ZrRhCu4 [F-43m]; r²SCAN; real part of the relative permittivity at 633 nm 9.3; imaginary relative permittivity (2nk) at 633 nm 24
hexagonal B2Co3Zr [P6/mmm, No. 191]; r²SCAN; real part of the relative permittivity at 633 nm -5.5; imaginary relative permittivity (2nk) at 633 nm 25